Computed values

[r2SCAN-D4/SMD//B3LYP-D4] the aqueous cleavage of the Ge-O bond of Ge(OH)F2-OSiH3 (a cluster model of SiGe's oxide) by F⁻, 3 further explicit waters, etchant at 1 mol/L, a second alternative to the lowest path found, associative path (remark: this method missed its lab check): largest free energy barrier at 25 °C measured from the reactants or any preceding minimum = 29.4 kJ mol⁻¹
[r2SCAN on HSE06 geometries] ZrSiO4 (space group I41/amd), La on Zr's site next to a vacancy of O, charge 0, spin 1/2, about Cs symmetry, nucleus: Zr with 7 O at 2.06 to 2.26 Å, 3.17 Å from the atom with the most spin (remark: this charge is never the stable one): C_Q(⁹¹Zr) = -46.7 MHz, spin density integrated over the atom's Voronoi cell = 0.048 electrons
[DFT-PBEsol] NiSi₂ (nickel disilicide) (space group No. 225), CaF2 prototype, tensile axis ∥ [111], all other σ_ij = 0 (remark: past the first instability in r2SCAN): true stress at 27.5% tensile strain = 25.1 GPa, true stress at 30% tensile strain = 24.3 GPa
[LAK on r2SCAN geometries] a-Ga-Zn-O (cation ratio Ga:Zn = 5:1), O atom (bonded to 3 Ga; 1.42 Å from the defect) at an O vacancy (charge +2; the missing O was bonded to 3 Ga; nearest metals Ga at 1.6 Å, Ga at 2.2 Å, Ga at 2.6 Å, Ga at 3.3 Å and Ga at 3.4 Å) (remark: such values missed their lab check; a learned potential made the glass; includes a lasting rearrangement of the glass): C_Q(¹⁷O) = 5.31 MHz
[harmonic transition-state theory on rev-vdW-DF2] reaction AlH(EtCp)* → Al(EtCp)* + H* on Al/Ir-terminated IrAl(110) (remark: this method missed its lab check on barriers; an adsorbate's ring lies on the surface, and has nearly left its metal; DFT didn't follow the whole path): log10 k_fwd (s⁻¹) at 200 °C = 6.2, log10 k_fwd (s⁻¹) at 300 °C = 7.3, log10 k_fwd (s⁻¹) at 400 °C = 8.2
[LAK on r2SCAN geometries] amorphous In-Ga-Zn oxide (In:Ga:Zn = 1:3:2), H atom (of a hydroxyl; nearest O at 0.971 and 2.59 Å; its O has Zn at 2.04 Å (which has 4 O), Ga at 2.13 Å (6 O), In at 2.47 Å (5 O)) at interstitial H (charge -1; as a hydroxyl; nearest metals Zn at 2.4 Å, Ga at 2.4 Å, In at 2.7 Å, Zn at 2.8 Å and Zn at 2.8 Å) (remark: such values missed their lab check, which had only other elements; a learned potential made the glass; metals trap two of the electrons, and in HSE06 such forms are almost never as stable as charge +1): ²H quadrupole coupling C_Q (eQV_zz/h) = 0.290 MHz, asymmetry η_Q of the quadrupole coupling tensor = 0.04
[PBE0-D3(BJ) on r2SCAN+rVV10 geometries] amorphous SiOCN with 11 at.% H (Si₄₀O₄₀N₁₈C₁₀H₁₄ model), reaction Si-N + CH3OH → Si-OCH3 + H-N of one molecule with one Si-N bond, one site picked for a low product, d(Si–N) = 1.75 Å, CN(attacked Si) = 2 O + 2 N, CN(leaving N) = 3 Si, ∠Si–N–Si = 125° and 126° to this bond (remark: the same calculation in r2SCAN+rVV10 missed its lab check on reaction energies; the glass is a bond-switching model): energy change on reaction, starting from the free gas and the gas-free glass (negative when favoured) = -1.39 eV
[DFT-r2SCAN] CoAl (cobalt aluminide) (space group No. 221), pure shear stress on the (123) plane in the [1̄1̄1] direction: deformation energy (21% strain in shear) = 124.9 meV per atom, deformation energy (24.5% strain in shear) = 158.6 meV per atom, deformation energy (28% strain in shear) = 192.6 meV per atom, deformation energy (31.5% strain in shear) = 226.9 meV per atom, deformation energy (35% strain in shear) = 260.8 meV per atom
[DD-r2SCAN + one-dimensional multiphonon theory with HSE06 coupling] diamond (carbon), W_C center, spin-polarized, total moment 0 μB at charge state +2 and 1 μB at charge state +1 (remark: such values missed their lab check badly, and real capture can be far faster): direct nonradiative multiphonon hole capture cross section at T = 300 K, initial charge state +1 = 3.5e-23 cm²
[r2SCAN on HSE06 geometries] zircon-type hafnium silicate, F_O-Si_Hf, charge +2, spin 1/2, about C1 symmetry, nucleus: O with 1 Si at 1.64 Å and 2 Hf at 2.15 to 2.23 Å, 2.55 Å from the atom with the most spin: spin density integrated over the atom's Voronoi cell = 0.110 electrons
[rev-vdW-DF2 on r2SCAN+rVV10 geometries] one V atom on suspended single-layer 1H-WSe₂ with one O substituting for Se on the upper side (remark: not checked against measurements; the path crosses beside the opening; from below, a trap on the path costs more to leave; assumes that the spin changes freely): top-to-bottom penetration barrier (E_b) from the as-landed adsorbed state = 1.27 eV, crossing barrier from the lower face to the upper face, with the landed adatom as initial state = 0.98 eV
[PBE0-D3(BJ)//ωB97X-D3(BJ)] gas-phase formation of RuH₂Cl₂ and HCl from RuHCl₃ and H₂ by protonolysis (remark: the same calculation in ωB97M-V missed its lab check on transition metals' reaction enthalpies; a ground state's spin is unsure): molar reaction enthalpy Δ_rH at T = 298 K = -11.7 kJ mol⁻¹
[detailed balance with unit sticking on rev-vdW-DF2] SiBr₃N(CH₃)₂* on TiSi₂(131) (C54 phase, Si/Ti termination, cell with a < b < c) (remark: this method missed its lab check on binding energies; some starts fell apart, so it may be short-lived): log10(k_d/s⁻¹) for desorption at 200 °C = 4.1, log10(k_d/s⁻¹) for desorption at 300 °C = 6.4, log10(k_d/s⁻¹) for desorption at 400 °C = 8.0
[one-shot HSE06 on r2SCAN+rVV10 orbitals and geometries] unsupported 6-cation-layer (001) slab cleaved from ferroelectric o-Hf₀.₅Zr₀.₅O₂ (Pca21), polar axis c, Hf and Zr in alternating planes, 1×2 cell, with 2 OH⁻ on the positive face and 2 H⁺ on the negative face, doped with 1 Be for Hf and 1 O vacancy per 53 Å² cell, dopants in the middle layers (remark: not checked against measurements; the doped film is only metastable; sensitive to the arrangement of H; the k-mesh can miss a band edge): IP of the P+ surface = 7.87 eV, ionization potential (IP) of the negative polar face = 6.15 eV, electron affinity (EA) on the face with positive polarisation charge = 3.04 eV, electron affinity E_vac − E_C on the side with negative bound polarization charge = 1.31 eV, calculated energy band gap (counting any surface states) = 4.8 eV
[DFT-PBEsol] Mo adatom on bare InP(110), allowing chemical reaction with the surface (remark: the same calculation in r2SCAN+rVV10 missed its lab check; an atom lies within the surface; it reacts with the surface, and a lower structure may well be missing): binding energy relative to the free atom (positive = bound) = 5.11 eV
[ωB97M-V//ωB97X-D3(BJ)] gas-phase oxidative addition of SiH₄ to Mo(CH₂CHCHCH₂)₂ to form MoH(CH₂CHCHCH₂)₂(SiH₃) (remark: this method missed its lab check on activation energies; a lower saddle may exist; part of the path wasn't followed, so the barrier may be higher): enthalpy of the triplet-path transition state relative to the isolated reactants at 298 K = -18.7 kJ mol⁻¹
[DLPNO-CCSD(T)/CBS//B3LYP-D4 plus ωB97M-V/SMD solvation] the aqueous cleavage of the Si-N bond of SiF3-N(SiH3)2 (a cluster model of silicon nitride) by OH⁻, 2 further explicit waters, etchant at 1 mol/L, associative path (remark: this method missed its lab check; ωB97M-V's Si-N barriers are far below those from measured etch rates): largest free energy barrier at 25 °C measured from the reactants or any preceding minimum = 83.2 kJ mol⁻¹, lg(k/s⁻¹) per bond from Eyring theory at 25 °C and c(etchant) = 1 mol/L = -1.8
[DFT-HSE06] monoclinic hafnium oxide (space group No. 14), F_O-Mg_Hf, charge 0, spin 1/2, on the O site with 3 Hf at a mean 2.08 Å, about C1 symmetry, nucleus: F with 1 Mg at 2.07 Å and 2 Hf at 2.14 to 2.23 Å, part of the defect, 2.72 Å from the atom with the most spin (remark: this charge is never the stable one; in a test radical the isotropic part was over 25% off the all-electron value): smallest-magnitude principal value of the ¹⁹F hyperfine tensor = -1.94 MHz, ¹⁹F hyperfine A-tensor eigenvalue with the second-largest absolute value = -2.38 MHz, ¹⁹F principal hyperfine coupling constant (largest in magnitude) = 17.9 MHz, core contribution to the ¹⁹F Fermi-contact hyperfine coupling = -2.55 MHz
[rev-vdW-DF2] a-SiO₂ terminated by OH at an areal density of 4.1 nm⁻², band of the O-H stretch of hydrogen-bonded OH bonded to Hf and Si (one mode per cell) at the reacting site before the step O-H* + O-HfI3* → (O)2HfI2* + HI (earlier: HfI4 binds at O-H and loses I as HI), supercell cross-section 1.5 nm² (remark: such values missed their lab check in r2SCAN+rVV10; one small patch, and a learned potential made the glass): ω_harm = 3272 cm-1
[r2SCAN + T-matrix and Boltzmann transport] 4H-SiC (space group P63mc), Cd on Si's site, 4H polytype, hexagonal (h) Si site, charge +1, 3 unpaired electrons, no free-carrier scattering, averaged over directions (remark: this method missed its lab check on dopants that give free carriers; the defect's scattering is probably a little low; leaves out scattering by the defect's spin or reorientation; rough, as it's largely extrapolated to long waves): κ_ph (T = 300 K, n_def = 1 × 10²¹ cm⁻³) = 50.0 W/mK
[r2SCAN+rVV10] unsupported 8-cation-layer (011) slab cleaved from ferroelectric o-Hf₀.₅Zr₀.₅O₂ (Pca21), polar axis: c, ordering: alternate Hf and Zr planes, adsorbate loading per face: 1 HCl per 37 Å² (remark: not checked against measurements; it may have no barrier to the lower form; sensitive to the arrangement of H; only metastable): vacuum level step across the film (positive-polarization side minus negative-polarization side) = -1.99 eV
[PBEsol ΔSCF on r2SCAN+rVV10 geometries] H/Si₀.₅Ge₀.₅(100)-(2×1) with two H per dimer, one on each atom, F atom (in C5H3F6O2; bonded to C; one of 6 alike) of reacted hexafluoroacetylacetone (enol) (turned into C5H3F6O2 (with H from the slab, on Si)), at a coverage of 0.82/nm² (remark: not checked against measurements; one random arrangement of the alloy; other products may be lower): core-level F 1s binding-energy shift relative to F bonded to C in gaseous Hhfac, a mean over 6 such atoms = -1.71 eV
[r2SCAN ΔSCF on r2SCAN+rVV10 geometries] hydroxylated monoclinic ZrO₂(1̄11) surface (4.5 bridging OH/nm²), O atom (bonded to S, and to Zr of the surface) of intact adsorbed MeSO3H, at a coverage of 0.75/nm² (remark: not checked against measurements; at best metastable, as a reacted form is lower; a bond of the surface opens): shift in oxygen 1s binding energy from that of oxygen bonded to sulfur in methanesulfonic acid vapor = -1.26 eV, initial-state part of the O 1s shift (relative to O bonded to S in gaseous MeSO3H) = 0.31 eV, final-state (screening) part of the O 1s shift (relative to O bonded to S in gaseous MeSO3H) = -1.57 eV
[r2SCAN on PBEsol geometries] W (space group Im-3m), randomly placed Re atoms on W sites, 25.0 per 100 lattice sites: density of states at the Fermi level = 0.63 states/(eV atom)